Simulation summary

## B2 Co1 Pd1 [P2_1/m, monoclinic]
PBE results
⟨d⟩ from the Pd site to its 7 NNs: 2.338 Å